TASK run on Se vacancy with added H near the interface of amorphous HfO2 on monolayer WSe2, 1.6 Å inside the WSe2 monolayer, measured from interface 1 (remark: one site in one model; the passivant doesn't stay bonded at the defect; its depth differs with its charge; the same calculation in HSE06 missed its lab check) finished: trap level E_t(+1/0) measured from E_V of the WSe2 monolayer = 0.19 eV